Computed values

Q: What does r²SCAN+U give for Ti₃Fe₈O₁₆ (Cmc2₁, orthorhombic)?
A: The maximum local magnetic moment is 3.87 μB, the spontaneous magnetization is 0.70 T and the FM stabilisation energy against the most favourable competing order is -63 meV per magnetic atom.

Task: estimate the r2SCAN meta-GGA result for Ru3O4 (C2221).
Answer: maximum local magnetic moment 0.77 μB, spontaneous magnetization 0.00 T and absolute DOS spin polarization at EF 0.00 %

Task: estimate the r2SCAN meta-GGA result for NbZrBaSe₅ (P1̄, triclinic) (remark: the magnetic order is undecided).
Answer: maximum local magnetic moment 0.22 μB, spontaneous magnetization 0.01 T, absolute DOS spin polarization at EF 30 % and FM stabilisation energy against the most favourable competing order 0.0 meV per magnetic atom

Q: What does r²SCAN+rVV10 give for LaSbTe₃ (P4/nmm, tetragonal)?
A: The maximum local magnetic moment is 0.43 μB, the spontaneous magnetization is 0.00 T, the absolute DOS spin polarization at EF is 0.00 % and the FM stabilisation energy against the most favourable competing order is -9 meV per magnetic atom.